{"compound": "ferroelectric orthorhombic hafnium(IV) oxide", "system": "complex of a magnesium atom occupying a hafnium lattice site and a tantalum atom occupying a hafnium lattice site, charge 0, spin 1/2, about C1 symmetry, nucleus: Hf with 7 O at 2.02 to 2.26 Å, 2.24 Å from the atom with the most spin", "method": "DD-PBE0 on HSE06 geometries", "remark": "this charge is never the stable one; the electron may be partly the host's own; the isotropic part lacks core polarization", "A_iso(¹⁷⁷Hf) [MHz]": -15.2, "¹⁷⁷Hf anisotropic hyperfine parameter b (A∥ = a + 2b) [MHz]": 0.30}